Formula & Symmetry & Theory & Remark & net magnetization [μ_B/atom] \\
\hline
Na2Mo3Te3O16 & C2 & DFT (r2SCAN) & - & 0.00 \\
MgGa2Te2S2 & R-3m & r2SCAN+rVV10 & - & 0.00 \\
ordered K₀.₂₅Na₀.₇₅AlSiO₄ & P6₃, no. 173 & r2SCAN+rVV10 & - & 0.00 \\
La₃Ni₄Si₄ & Immm, no. 71 & DFT (r2SCAN) & - & 0.00 \\
LaSi₅ & C2/m, no. 12 & DFT (r2SCAN) & - & 0.00 \\
YPo & Fm-3m, no. 225 & DFT (r2SCAN) & - & 0.00 \\
α-sodium metaaluminate & R-3m, no. 166 & DFT (r2SCAN) & - & 0.00 \\
ThGeTe & I4/mmm, no. 139 & DFT (r2SCAN) & - & 0.00 \\
Mg₃Ga₂Se₆ & R3, no. 146 & r2SCAN+rVV10 & - & 0.00 \\
Ta2FeB2 & P4/mbm & DFT (r2SCAN) & - & 0.00 \\
CaPdSn₂ & Cmcm, no. 63 & DFT (r2SCAN) & - & 0.00 \\
BiMn₂SbO₆ & Pnma, no. 62 & r2SCAN+U & - & 0.00 \\
SiTeS & P-1, no. 2 & r2SCAN+rVV10 & - & 0.00 \\
Ba₂PtB₁₀ & Pbam, no. 55 & DFT (r2SCAN) & - & 0.00 \\
Th₂NiC₂ & I4/mmm, no. 139 & DFT (r2SCAN) & - & 0.00 \\
C15 Au₂Bi & - & DFT (r2SCAN) & - & 0.00 \\
RbScS₂ & R-3m, no. 166 & DFT (r2SCAN) & - & 0.00 \\
Ca₂(O₂)F₂ & Cmce, no. 64 & DFT (r2SCAN) & - & 0.00 \\
Pr₂Pd₃P₄ & C222, no. 21 & DFT (r2SCAN) & 4f moments left out & 0.00 \\
Sr₂GdCu₃O₇ & Pmmm, no. 47 & r2SCAN+U & - & 0.00 \\
Li₂BaSe₂ & I4/mmm, no. 139 & DFT (r2SCAN) & - & 0.00 \\
CeY4S7 & Cm & DFT (r2SCAN) & the magnetic order is undecided & 0.09 \\
strontium metaniobate & C2/c, no. 15 & DFT (r2SCAN) & - & 0.00 \\
Ra2HCl2F & P4/nmm & DFT (r2SCAN) & - & 0.00 \\